1. AlAuSc (P-62c, hexagonal), structure optimized with r2SCAN: LAK + Boltzmann transport with a constant mean free path (remark: the same calculation in r2SCAN missed its lab check; so anisotropic that a polycrystal's value can lie far from the mean) ordinary Hall coefficient R<sub>0</sub> at 295 K in a weak field parallel to a (negative for electron-like carriers) 4.72 ×10⁻¹⁰ m³/C, weak-field ordinary Hall constant at 295 K for a c-axis field (positive if hole-like) 25.3 ×10⁻¹⁰ m³/C, direction-averaged ordinary low-field Hall coefficient R<sub>H</sub> at 295 K (negative for electrons) 11.6 ×10⁻¹⁰ m³/C
2. BAs (F-43m), 90° Shockley partial, Burgers vector 1/6⟨112⟩, line along ⟨110⟩, glide plane (111), core structure: glide set, with the single-period reconstruction, dipole array with cores 16 Å apart: dielectric-dependent r²SCAN hybrid on r²SCAN geometries (remark: not checked against measurements; the cell has little or no gap, so it may not be converged; an electronic state is unsure) total energy per unit length of dislocation line, E<sub>core</sub> + E<sub>el</sub> + E<sub>SF</sub>, As/B core average 1.004 eV/Å
3. TiRu (Pm-3m, cubic), Al diffusion by exchange with a vacancy, substituting for Ti, as a complex with a vacant Ti site: RPBE on r²SCAN geometries (remark: the same calculation in r2SCAN missed its lab check; an upper bound) extrinsic diffusion activation energy (fixed vacancy concentration) 2.66 eV
4. 2H-MoSe2 (P63/mmc) with V on 12.5% of the Mo sites (2.0×10²¹ cm⁻³), bulk layered crystal, periodic array of neutral dopants, at the undoped r2SCAN+rVV10 lattice, no spin-orbit coupling: TASK on r²SCAN+rVV10 geometries (remark: the same calculation in HSE06 missed its lab check) calculated hole-induced band gap change in the pristine host (jellium model, equal carrier density) 0.012 eV
5. zincite (zinc monoxide), N<sub>O</sub>–N<sub>O</sub> center, charge +1, spin 1/2, about C1 symmetry, nucleus: N with 1 N at 1.18 Å and 2 Zn at 2.10 to 2.16 Å, part of the defect and with the most spin: DFT-HSE06 (remark: this charge is never the stable one) nitrogen-14 hyperfine interaction tensor eigenvalue closest to zero -15.0 MHz, intermediate-magnitude principal value of the ¹⁴N hyperfine tensor -15.1 MHz, largest-magnitude principal component of the nitrogen-14 hyperfine interaction 61.7 MHz, core polarisation term of the ¹⁴N isotropic HFCC -25.0 MHz
6. isolated system of one neutral hydrogen atom and one neutral titanium atom, lowest of the calculated electronic states: scalar-relativistic r²SCAN energy separation of the two lowest-lying electronic configurations found at an internuclear distance of 0.05 Å 0.18 eV, energy separation of the two lowest-lying electronic configurations found at an internuclear distance of 0.07 Å 0.33 eV, energy separation of the two lowest-lying electronic configurations found at an internuclear distance of 0.1 Å 0.59 eV, energy separation of the two lowest-lying electronic configurations found at an internuclear distance of 0.125 Å 0.83 eV, energy separation of the two lowest-lying electronic configurations found at an internuclear distance of 0.2 Å 0.03 eV, energy separation of the two lowest-lying electronic configurations found at an internuclear distance of 0.25 Å 0.31 eV
7. bare Cu(111) slab, reaction Hf(NMe2)4 → Hf(NMe2)3* + NMe2* (Hf(NMe2)4 = tetrakis(dimethylamido)hafnium) at a full inhibitor layer of 3-hexyne (bound by hexyne → C6H9* + ½ H2; 2.7 per nm²), less one molecule per cell,, lateral cell area: 1.48 nm²: optB88-vdW//r²SCAN+rVV10 (remark: not checked against measurements; an unconfirmed saddle; the inhibitors move aside, over an unknown barrier) transition-state energy referenced to the reactants at infinite separation 0.78 eV, reaction barrier from the adsorbed state 1.86 eV
8. reaction CH<sub>3</sub>CF<sub>2</sub>CH<sub>3</sub>(g) + e⁻ → CH<sub>3</sub>CFCH<sub>3</sub>⁺(g) + F(g) + 2e⁻, parent molecule: 2,2-difluoropropane: B2GP-PLYP-D3(BJ)//ωB97X-D3(BJ) (remark: this method's mean absolute error is over its lab check's limit) thermochemical threshold E<sub>th</sub>(0 K) 12.20 eV
9. CO/Ni(111): detailed balance with unit sticking on rev-vdW-DF2 (remark: this method missed its lab check on binding energies) log10 k<sub>des</sub>(200 °C) in s⁻¹ -4.7, log10 k<sub>des</sub>(300 °C) in s⁻¹ -1.1, log10 k<sub>des</sub>(400 °C) in s⁻¹ 1.4
10. lone Cr atom on free-standing defective graphene with a two-atom vacancy: RPBE on r²SCAN+rVV10 geometries (remark: the same calculation in r2SCAN+rVV10 missed its lab check) binding energy at the most stable site, relative to the free atom (positive = bound) 4.15 eV, transition-state energy relative to the isolated atom, for passage through the sheet -3.53 eV, lowest-energy-site energy with respect to an adatom on the pristine monolayer -4.20 eV, energy at the through-sheet saddle point with respect to an adatom on the defect-free sheet -3.58 eV
11. reaction Ti(CH3)2Cp2* → Ti(CH2)(CH3)Cp2* + H* on Al-terminated Al3Ti(110): rev-vdW-DF2 (remark: it probably has a faster way to split) breaking C-H bond distance at the TS 1.49 Å, magnitude of the imaginary frequency at the transition state in the rigid-slab approximation 1231 cm^-1, net Bader charge of the adsorbate at the transition state -0.94 e, ZPE difference between transition state and initial state -0.17 eV
12. Si<sub>0.5</sub>Ge<sub>0.5</sub>(100)-(2×1) with one H on each dimer atom, after exchanging 6.5 H per nm² for Br, lateral cell area of 1.23 nm²: rev-vdW-DF2//r²SCAN+rVV10 (remark: one random arrangement of the alloy; r2SCAN+rVV10 missed its lab check on level shifts) vacuum level offset between the modified and unmodified surfaces (modified minus unmodified), referenced to the bulk-like region of the slab 0.97 eV